compound; space group; system; theory; remark; E_form [eV]
Cu3AsTe4; I-42m, tetragonal; neutral C_i, pure-element reservoirs, 32-atom supercell; HSE06 hybrid DFT; doubtful: it includes the strain energy of another functional's geometry; 3.54
PdCuGaO4; Imma; neutral Pd vacancy, 28-atom cell, from the pure elements; SevenNet-0+D3(BJ) (machine-learned potential); -; 1.61
Mn5FeNi4; P4/m; neutral Fe-on-Mn antisite (8-fold site), 30-atom cell, from the pure elements; DFT (PBEsol); -; 0.18
PuCl3; P63/m, hexagonal; neutral v_Pu, 24-atom supercell, Cl-rich conditions; r2SCAN meta-GGA; doubtful: it includes the strain energy of another functional's geometry; -2.77
ScSbSe2Te; -; neutral Te_Sb (site 3 of 3) in a sheet, pure-element reservoirs, 30-atom supercell; HSE06 hybrid DFT; doubtful: it includes the strain energy of another functional's geometry; 1.37
Sn4As3S; Cmmm; neutral Sn-on-As antisite (site 1 of 2), 32-atom cell, from the pure elements; r2SCAN meta-GGA; -; 0.93
AlGa3In4Se8; P-42m, tetragonal; neutral v_In, pure-element reservoirs, 32-atom supercell; r2SCAN meta-GGA; doubtful: a reported test of magnetic order or of stability may not show what is said of it; 1.28
Zn8Ca3Sr; P3m1, trigonal; neutral H_i, pure-element reservoirs, 36-atom supercell; r2SCAN+SOC; doubtful: it includes the strain energy of another functional's geometry; -0.11
Al3GaW3Ge2; C2, monoclinic; neutral v_Al (next to 3 Ga, 2 Ge and 5 W), pure-element reservoirs, 27-atom supercell; SevenNet-0 (machine-learned potential); -; 1.52
AlZn7Ca2; P-4m2, tetragonal; neutral v_Ca, pure-element reservoirs, 30-atom supercell; SevenNet-0 (machine-learned potential); -; 2.55
Ge3Si7; I-4m2, tetragonal; neutral v_Si (site 1 of 4), 50-atom supercell, Si-rich conditions; PET-OMat-S (machine-learned potential); -; 3.62
MgRa2Sb2; Ibam, orthorhombic; neutral Sb_i, pure-element reservoirs, 30-atom supercell; DFT (PBEsol); doubtful; 1.64